Simulation summary

PET-OMAD-S (machine-learned potential) gives Ag5Cu3 (space group P2/m) an average volume per atom of 14.7 Å³ per atom.
DFT-r2SCAN predicts that W7Si (space group Fmmm) has an average volume per atom of 15.5 Å³ per atom.
DFT-r2SCAN gives Ti3SnC (space group Pm-3m) an average volume per atom of 15.1 Å³ per atom.
PET-OMat-S (machine-learned potential) gives FePt2Cd (space group P4/mmm) an average volume per atom of 15.8 Å³ per atom.